According to r2SCANh, BaHfN₂ [P4/nmm] has a net moment of 0.00 μB/atom.